First-principles data

Rb3BAs2 [C2/c], applied [001]–[010] shear of +1.8% by HSE06 => theoretical direct gap E_g,dir 2.382 eV
Ti2VHfN4 [Pmm2] by OFR2 => E_form -1.7 eV per atom
L12 Co3Nb [Pm-3m] by GGA-PBEsol (remark: without LO-TO splitting) => maximum zone-center phonon frequency (no LO-TO splitting) 265 cm-1
PdNi2Al [P4/mmm], -1.5% uniaxial strain along [001] by r²SCAN => average volume per atom 12 Å³ per atom
SnPdMg5 [P4/mmm] by BLYP => average volume per atom 22 Å³ per atom
Al4AuAgCa6 [I4/mmm] by PET-OMat-S (machine-learned potential) (remark: without LO-TO splitting) => maximum zone-center phonon frequency (no LO-TO splitting) 219 cm-1
Ruddlesden–Popper Ta2SrK2O7 by HSE06 (remark: doubtful: it includes the strain energy of another functional's geometry) => E_form -2.9 eV per atom
CuIr2W [I4/mmm] by LDA => average volume per atom 14 Å³ per atom
RhGeO4 [Cmmm], uniaxially strained by +1% along [010] by GGA-PBEsol => density of states within about 0.2 eV of the Fermi energy 0.493 states/eV per atom, strain energy E_s 1.648 meV/atom, stress along the uniaxial loading direction (positive for tension) 5.046 GPa
Zn5MgS4Te2 [Cm] by r²SCAN => ε_s 9
LaSc2N [R-3m], on the lattice of YSc2N by r²SCAN => product of resistivity and electron mean free path in the ab plane 8.979 10⁻¹⁶ Ω m², bulk resistivity × MFP, c direction 14.66 10⁻¹⁶ Ω m²
Cd6HfO8 [Fm-3m] by r2SCAN+D3(BJ) => birefringence (n_e − n_o) 0.000